BaPt₂O₄ (I4₁/a) by r2SCAN meta-GGA → mean Bader charge (Ba) 1.64 e, mean Bader charge (Pt) 1.17 e, mean Bader charge (O) -0.99 e
U₂Cu₄As₅ (I4/mmm) by r2SCAN meta-GGA → mean Bader basin volume (U) 20.3 Å³, mean Bader basin volume (Cu) 12.8 Å³, mean Bader basin volume (As) 21.0 Å³
NaLiRhF₅ (C2/c) by r2SCAN meta-GGA → quadrupole coupling size (Li) 0.059 MHz, highest NQR line (Li) 0.032 MHz, field gradient Vzz (Rh) 5.91 ×10²¹ V/m², field gradient's asymmetry (Rh) 0.45
YbGa2 (P63/mmc) by r2SCAN meta-GGA → unscreened plasma energy of free electrons 2.37 eV, least unscreened plasma energy over polarisations 1.50 eV, lowest plasmon 13.76 eV, sunlight absorbed by an opaque piece 43 %, daylight through a 10 nm film 10 %, width of hyperbolic range 0.00 eV
CuFe₃(PO₄)₄ (Pm) by r2SCAN+U → other spins edge below the valence band top 0.03 eV, other spins edge above the conduction band bottom 2.28 eV
AgMn₂Te₄ (Fd3̄m) by r2SCAN+rVV10 → plasma frequency 2.82 eV, rms Fermi velocity 4.35 ×10⁵ m/s, resistivity times mean free path 28.9 ×10⁻¹⁶ Ω m², spin polarisation of current 87 %
LiSr₂TcH₆ (P3̄m1) by r2SCAN meta-GGA → bulk over shear modulus 1.66, longitudinal sound speed 4.16 km/s, transverse sound speed 2.40 km/s, mean sound speed 2.67 km/s, Debye temperature 347 K, minimum lattice thermal conductivity 0.95 W/(m K)
ScAgGe₂ (P4/mmm) by r2SCAN meta-GGA → nearest neighbours (Ag–Ge) 2.90 Å, nearest neighbours (Sc–Ge) 2.90 Å
Hf₂CuAl₃ (R3̄m) by r2SCAN meta-GGA → volume 16.4 Å³/atom
NaSr₂OsO₆ (P2₁/c) by r2SCAN meta-GGA → sizes of spin moments (with spin-orbit coupling, Os) 0.40 μB, net spin moment (with spin-orbit coupling) 0.95 μB per formula unit
Ba₂La₄CuPtO₁₀ (Cmmm) by r2SCAN+U → sizes of spin moments (with spin-orbit coupling, Cu) 0.62 μB, net spin moment (with spin-orbit coupling) 1.00 μB per formula unit
Na₃Cr₂PaS₆ (C2/m) by r2SCAN meta-GGA → states at Fermi level with spin-orbit coupling 0.26 per eV per atom